First-principles data

Calculations on InSn2ICl4 (I4/mcm, no. 140) with HSE06 yield a theoretical band gap of 2.5 eV.